Computed values

| Compound | Symmetry | System | Method | Remark | Result |
|---|---|---|---|---|---|
| cubic Sc2O3 | - | Ti(Sc), substitutional site 8a, coordination number 6 with O ligands, mean bond length at the site 2.12 Å | HSE06 hybrid DFT | this method missed its lab check | highest stable charge q 1 e; minimum stable charge state -1 e |
| hydroxyl-covered (0001) face of alpha-Al2O3 with 15.3 bridged OH groups/nm² | - | band of the bend of OH bonded to two Al and Hf (the higher in wavenumber of 2 such; 2 modes per cell) at the reacting site after the step O-H* + HfCl4 → O-HfCl3* + HCl, 1.4 nm² supercell | r2SCAN+rVV10 | such values missed their lab check in r2SCAN+rVV10; the product may have lower forms | intensity-weighted ⟨ν̃_harm⟩ 1106 cm⁻¹; harmonic wavenumber after deuteration (H → D) 825 cm⁻¹ |
| gaseous SbFBr | - | name: bromofluoroantimony | r2SCAN-D4//ωB97X-D3(BJ) | not checked against measurements | ionization energy without geometry relaxation 8.40 eV; adiabatic IE 8.35 eV; vertical electron affinity 1.36 eV |
| the reaction CH2C(CH2)O* + O* → CH2C(CH)O* + OH* on Ru(10-15) | - | - | r2SCAN+rVV10//rev-vdW-DF2 | not checked against measurements | ΔE of reaction with adsorbates at infinite separation 0.18 eV |
| SiH2Cl2 surface species on the silicon termination of C54-TiSi2(111) with N(CH3)2 preadsorbed at an areal density of 3.7 nm⁻² | - | 1.36 nm² surface supercell | RPBE//rev-vdW-DF2 | the same calculation in rev-vdW-DF2 missed its lab check on clean surfaces; an adsorbed state may be short-lived; it may split as it lands; it binds differently on the clean surface | weakening of adsorption relative to the clean surface (positive if weaker) -0.18 eV |
| H–Si(100)(2×1) with one Si–H bond per dimer atom | - | Cl atom (bonded to In; one of 3 alike) of intact adsorbed InCl3, coverage = 0.85/nm2 | r2SCAN ΔSCF on r2SCAN+rVV10 geometries | not checked against measurements; at best metastable, as a reacted form is lower | Cl 2p3/2 binding energy shift relative to Cl bonded to In in gas-phase InCl3 -2.37 eV; Cl 2p3/2 initial-state shift vs. In-bound Cl in InCl3(g) -0.78 eV; final-state contribution to the Cl 2p3/2 core-level shift relative to Cl bonded to In in gas-phase InCl3 -1.59 eV |
| CoH(PF2)(PF3) adsorbed on Al/Co-terminated CoAl(110) | - | - | rev-vdW-DF2 | this method missed its lab check | ΔE_form (ref. Co(s), HF(g), PH3(g), H2(g)) -5.34 eV |
| gas-phase reaction Si3H8 → Si(SiH3)2 + H2 | - | - | transition-state theory on r2SCAN-D4//PBE0-D3(BJ) | not checked against measurements; the saddle lies below the separated products | log10 of the high-pressure-limit rate constant in s⁻¹ at 200 °C -9.0; log10 of the high-pressure-limit rate constant in s⁻¹ at 300 °C -4.4; log10 of the high-pressure-limit rate constant in s⁻¹ at 400 °C -1.3 |
| bare TiN(100) | - | MoOF4 adsorbed on a full inhibitor layer of acetic acid (bound by AcOH → C2H3O2* + ½ H2; 5.6 per nm²), less one molecule per cell,, 1.78 nm² cell | r2SCAN+rVV10 | - | nearest-neighbor distance from the molecule's F to surface Ti 2.08 Å; vertical distance of the precursor's Mo above the undisturbed layer's highest heavy atom -0.6 Å; Bader charge of the adsorbate -0.87 e |
| amorphous In-Zn mixed oxide with a molar In-to-Zn ratio of 1:1 | - | O atom (bonded to 4 In; 2.73 Å from the defect) at interstitial H (charge -1; as a hydroxyl; nearest metals Zn at 2.0 Å, In at 2.4 Å, In at 2.7 Å, In at 2.7 Å and In at 3.0 Å) | r2SCAN meta-GGA | not checked against measurements; a learned potential made the glass; metals trap two of the electrons, and in HSE06 such forms are almost never as stable as charge +1; without the cell's charged background, about 0.2 eV higher per unit of positive charge; with the core hole its sign may differ | O 1s XPS binding energy shift (initial-state approximation) referenced to the mean of all O sites in the defect-free film -0.24 eV; O 1s binding energy shift without final-state effects, relative to the same atom in the absence of the defect 0.29 eV |
| amorphous SiO2 surface with an OH density of 4.1 nm⁻² | - | MoF6 adsorbed on a full inhibitor layer of bis(dimethylamino)dimethylsilane (bound by SiMe2(NMe2)2 + H* → SiC4H12N* + C2H7N; 2.1 per nm²), less one molecule per cell,, 1.45 nm² surface unit cell | HSE06-D3(BJ)//r2SCAN+rVV10 | not checked against measurements; its electronic state is in doubt; one patch of a glass that a learned potential made; the reference layer relaxed to a lower form; the slab has a lower form | adsorption energy of the intact molecule, negative when bound -0.40 eV |
| exchange reaction WF6(g) + SiCl4(g) → WClF5(g) + SiCl3F(g) | - | - | PW6B95-D3(BJ)//ωB97X-D3(BJ) | not checked against measurements | enthalpy of the singlet transition state relative to the separated reactants at 298 K 127.2 kJ/mol |
| β-Si3N4 | No. 176 | Ca(Si) | r2SCAN meta-GGA | the spin is unsure | number of singly occupied orbitals in the 0 charge state 2; number of singly occupied orbitals in the -1 charge state 1; number of singly occupied orbitals in the -2 charge state 0.0; μ_Ca in the PAW sphere at defect charge state q = 0 -0.01 Bohr magnetons; μ_Ca in the PAW sphere at defect charge state q = -1 0.00 Bohr magnetons |
| additional In atom in carbon-doped oxide (SiCOH) with one methyl per Si atom | - | q = +2 e, Fermi level in mid-gap, arithmetic mean over the global-minimum sites of the cells | PBEsol on r2SCAN geometries | not checked against measurements; the glass is a bond-switching model | incorporation energy with respect to bulk In 4.85 eV; solution energy relative to an isolated In atom 2.13 eV |
| ruthenium at the [1-10] tilt Σ11 (113) symmetric coincidence-site-lattice grain boundary in FCC Rh | - | on a Rh site at a distance of 2.3 Å from the grain boundary plane, 1 solute atom per 0.84 nm² of boundary | r2SCAN meta-GGA | this method missed its lab check | solute segregation energy, referenced to a substitutional site in bulk Rh (negative values favour segregation) -0.01 eV |
| antipolar orthorhombic (Pbca) ZrO2 with Al on 6.25% of the cation sites, Gd on 6.25% of the cation sites and compensating vacancies on 3.12% of the O sites | - | stress-free, one quasi-random Zr28Al2Gd2O62 cell | r2SCAN+rVV10 | not checked against measurements; a more distorted form of the stress-free polar phase is lower | E − E_Pca2_1 -22.7 meV per formula unit |